Computed values

1. cubic boron nitride, H–C defect pair (H<sub>i</sub>–C<sub>B</sub>), charge -2, atom: C with 1 H at 1.03 Å, 2 N at 1.47 Å and 1 B at 1.59 Å, part of the defect: HSE06 ΔSCF on r2SCAN geometries (remark: such values missed their lab check) C 1s BE shift referenced to the carbon-on-nitrogen defect with charge -1 2.20 eV
2. GaAs(110) surface terminated by one OH per top-layer Ga and one H per top-layer As, reaction O-H* + SiH3(NiPr2) → O-SiH3* + HNiPr2 (first ligand exchange), 1.35 nm² cell: RPBE//r2SCAN+rVV10 (remark: not checked against measurements) adsorption energy before reaction (negative if bound) 0.30 eV, energy of the separated products relative to the separated reactants -0.70 eV, energy of the adsorbed products relative to the separated reactants, before desorption -0.08 eV, desorption energy of the gaseous product -0.61 eV
3. the reaction MoH2Cp2* + H* → MoH2(Cp)* + CpH* on Mo(321) precovered with 10.8 H per nm², 1.67 nm² cell: harmonic transition-state theory on r2SCAN+rVV10//rev-vdW-DF2 (remark: the same calculation in rev-vdW-DF2 missed its lab check on clean surfaces' barriers; an adsorbate's ring lies on the surface, and has nearly left its metal; a lower path, on which other bonds change too, may exist; only an estimate, as no saddle converged; may be too fast, as any rise to the separated fragments isn't counted) log10 of the forward rate constant in s⁻¹ at 200 °C, per site at unit coverages -10.3, log10 of the forward rate constant in s⁻¹ at 300 °C, per site at unit coverages -6.1, log10 of the forward rate constant in s⁻¹ at 400 °C, per site at unit coverages -3.2
4. amorphous Ga2O3, O atom (bonded to 3 Ga; 3.38 Å from the defect) at an O vacancy holding one H (charge -1; as H on metal; the missing O was bonded to 3 Ga; nearest metals Ga at 1.6 Å, Ga at 1.9 Å, Ga at 2.1 Å, Ga at 3.2 Å and Ga at 3.4 Å): LAK on r2SCAN geometries (remark: such values missed their lab check; a learned potential made the glass; metals trap two of the electrons) ¹⁷O C_Q 5.35 MHz
5. substrate-free film of 10 cation planes cut parallel to (110) from a halite-type GaN crystal (Fm-3m), 2×2 cell, with 5 H2O taken up on each face per 50 Å² cell: r2SCAN+rVV10 (remark: not checked against measurements) surface stress along the 5.96 Å cell edge (tensile positive) -3.94 N/m, diagonal component of the surface stress tensor perpendicular to the 5.96 Å lattice vector (tension taken as positive) -1.41 N/m, absolute off-diagonal component of the surface stress tensor, with one axis along the 5.96 Å cell edge 0.01 N/m
6. TaTiN<sub>2</sub> (I4<sub>1</sub>/amd, #141), N-vacancy-assisted migration of N-site Sn, an ordered alloy: optB86b-vdW on r2SCAN geometries (remark: not checked against measurements) solute–vacancy binding enthalpy at 0 K (positive when the pair is bound) 0.96 eV
7. reaction HfCp(NH)Cl* → Hf(HCl)CpN* on Hf/N-terminated HfN(100): harmonic transition-state theory on r2SCAN+rVV10//rev-vdW-DF2 (remark: the same calculation in rev-vdW-DF2 missed its lab check on barriers; probably too high; no saddle, and the path may rise further; a reactant or product has no intact minimum) log10 k<sub>f</sub>(200 °C) in s⁻¹ -25.9, log10 k<sub>f</sub>(300 °C) in s⁻¹ -18.9, log10 k<sub>f</sub>(400 °C) in s⁻¹ -13.9
8. bond cleavage in SiH<sub>3</sub>Cl* giving SiH<sub>3</sub>* + Cl* on Si-terminated C54-TiSi<sub>2</sub>(111) after preadsorption of 15.4 F atoms nm⁻², 1.36 nm² cell: r2SCAN+rVV10//rev-vdW-DF2 (remark: the same calculation in rev-vdW-DF2 missed its lab check on clean surfaces' barriers; the surface itself rearranges; the layer rearranges into a lower form than its reference; the layer has a lower arrangement that the search missed; the barrier may be too high, as the path starts above the reactants' lowest state; counts from the reactant's rearranged layer; the top may be too high, as its layer is in a higher form than the reactant's; may include a further rebuilding of the surface) forward activation barrier from the adsorbed reactant 2.07 eV
9. a-C:H with a hydrogen content of 36 at.% (simulation cell C<sub>96</sub>H<sub>54</sub>), reaction C=C + NH3 → C(NH2)-CH of one molecule with one C=C bond, at one 1.35 Å bond picked for a low transition state and for a low product, with the attacked C bonded to 1 H and 2 C, and the double bond's other C to 1 H and 2 C at angles of 118° and 126° to the bond, at the transition state: r2SCAN+rVV10 (remark: the glass is a bond-switching model) imaginary frequency (rest of the glass fixed) 1003 1/cm, distance from the attacked C to the double bond's other C 1.53 Å, C···N separation of the attacked centre and the guest molecule's N 1.55 Å, internuclear distance r from the transferred H to the N of the attacking molecule 1.15 Å, distance from the double bond's other C to the transferred H 1.71 Å
10. supported Mg_6 cluster on bare InP(110), lowest form found, unreacted with the surface: rev-vdW-DF2 (remark: the same calculation in r2SCAN+rVV10 missed its lab check; a larger cell may hold a lower, longer shape; the flat form isn't level) excess energy per atom relative to the bulk metal -0.07 eV, mean adsorption energy per atom relative to free atoms (positive = exothermic) 1.44 eV, dissociation energy into adsorbed 3-atom and 3-atom clusters -0.13 eV
11. SiBr2CH3 adsorbed on Si-terminated hexagonal MoSi2(10-11): r2SCAN+rVV10//rev-vdW-DF2 (remark: the same calculation in rev-vdW-DF2 missed its lab check; some starts fell apart, so it may be short-lived) E<sub>f</sub> (vs. CH<sub>4</sub>(g), SiH<sub>4</sub>(g), HBr(g), H<sub>2</sub>(g)) -2.35 eV
12. amorphous ternary oxide containing indium and gallium in a mole ratio of 2 to 1, In atom (bonded to 6 O; 2.67 Å from the defect) at an O vacancy holding one H (charge +1; as H on metal; the missing O was bonded to 2 In and 1 Ga; nearest metals Ga at 1.9 Å, In at 2.1 Å, In at 2.7 Å, In at 3.3 Å and In at 3.5 Å): r2SCAN meta-GGA (remark: not checked against measurements; a learned potential made the glass; without the cell's charged background, about 0.2 eV higher per unit of positive charge; with the core hole its sign may differ) initial-state In 1s core-level binding energy shift relative to the In average in the defect-free film 0.56 eV, initial-state indium 1s core-electron binding energy minus that of the same atom without the defect 0.61 eV